Computed values

rev-vdW-DF2 predicts that SiH3 adsorbate on CoSi2(111) (Si termination) precovered with diisopropyl-diazabutadiene at 0.7 nm⁻² (1.49 nm² cell, iPr-dad: 1,4-diisopropyl-1,4-diazabutadiene) (remark: this method missed its lab check on clean surfaces) has a formation energy (against SiH4(g) and H2(g)) of -0.98 eV.

r2SCAN+rVV10//rev-vdW-DF2 gives Zr(CH3CH(CH2)CH3)Cl3 adsorbed on Al-terminated D023-ZrAl3(110) (remark: the same calculation in rev-vdW-DF2 missed its lab check) a formation energy (against Zr(s), CH4(g), HCl(g) and H2(g)) of -4.14 eV.